Simulation summary

## In4NAs3 in #38
DFT (PBEsol) results
electronic DOS in a window of about ±0.4 eV centered on the Fermi energy: 0.192 states/eV per atom

## Rh2Si in #62
SCAN+rVV10 results
electronic DOS in a window of about ±0.4 eV centered on the Fermi energy: 0.631 states/eV per atom

## Mg9LaY2 in R-3m
r2SCAN meta-GGA results
electronic DOS in a window of about ±0.4 eV centered on the Fermi energy: 0.807 states/eV per atom

## Rh2Ga5 in #2, neutral B_i, 28-atom cell
DFT (PBEsol) results
electronic DOS in a window of about ±0.4 eV centered on the Fermi energy: 0.276 states/eV per atom

## Sc4IrBi2 in #15, Pt_Ir, 1 in 4
DFT-LDA results
electronic DOS in a window of about ±0.4 eV centered on the Fermi energy: 0.708 states/eV per atom

## TaMo3Si2Ge6 in #6, neutral Ta_Mo (next to 5 Ge and 4 Si), 24-atom cell
r2SCAN meta-GGA results
electronic DOS in a window of about ±0.4 eV centered on the Fermi energy: 0.270 states/eV per atom

## HfNi6Sn in #123, Ga_Sn, 1 in 4
DFT (PBEsol) results
remark: doubtful: the average over energy may be far from the value at the Fermi level itself, and can even change the other way
electronic DOS in a window of about ±0.4 eV centered on the Fermi energy: 0.658 states/eV per atom

## dizirconium silicide in #140, Re_Si, 12.5% Re
HSE06 hybrid DFT results
electronic DOS in a window of about ±0.4 eV centered on the Fermi energy: 0.573 states/eV per atom